DFT results

| compound | space group | case | functional | result |
|---|---|---|---|---|
| phenakite-type Be2GeO4 | - | temperature: 300 | r2SCAN meta-GGA | κL along c at 300 K (r2SCAN-BTE) 42.64 W m⁻¹ K⁻¹; κ_lat/α_linear (r2SCAN, 300 K) 10.98 MW/m |
| rhombohedral Li6BaBi2Te | No. 160 | temperature: 300 | r²SCAN+rVV10 | κL along c at 300 K (r2SCAN-BTE) 1.11 W m⁻¹ K⁻¹ |
| pyrochlore Y2Ge2O7 | Fd-3m | temperature: 300 | r2SCAN meta-GGA | κL along c at 300 K (r2SCAN-BTE) 7.69 W m⁻¹ K⁻¹ |
| trigonal ordered PtSe1.5S0.5 | No. 164 | temperature: 300 | r²SCAN+rVV10 | κL along c at 300 K (r2SCAN-BTE) 0.97 W m⁻¹ K⁻¹ |
| rhombohedral ZnInNS | No. 160 | temperature: 300, grain: 20 | r²SCAN+rVV10 | κL along c at 300 K (r2SCAN-BTE) 18.46 W m⁻¹ K⁻¹ |
| CdZnSe2 | I-42d | temperature: 300 | r²SCAN+rVV10 | κL along c at 300 K (r2SCAN-BTE) 5.21 W m⁻¹ K⁻¹ |
| Cs5SnBi2P | P21/c | temperature: 300 | r²SCAN+rVV10 | κL along c at 300 K (r2SCAN-BTE) 0.26 W m⁻¹ K⁻¹ |
| RbTlIn2Se4 | I422 | temperature: 300 | r²SCAN+rVV10 | κL along c at 300 K (r2SCAN-BTE) 1.12 W m⁻¹ K⁻¹ |
| tetragonal ordered Hg0.5Zn0.5Te | No. 122 | temperature: 300 | r2SCAN meta-GGA | κL along c at 300 K (r2SCAN-BTE) 1.12 W m⁻¹ K⁻¹ |
| monoclinic ordered Hf0.5Ti0.5S3 | No. 6 | temperature: 300 | r²SCAN+rVV10 | κL along c at 300 K (r2SCAN-BTE) 1.39 W m⁻¹ K⁻¹ |
| cubic RbSrAsO3 | No. 198 | temperature: 300 | r2SCAN meta-GGA | κL along c at 300 K (r2SCAN-BTE) 0.78 W m⁻¹ K⁻¹ |
| trigonal AlSi2C2N | No. 156 | temperature: 300, grain: 20 | r2SCAN meta-GGA | κL along c at 300 K (r2SCAN-BTE) 174.81 W m⁻¹ K⁻¹ |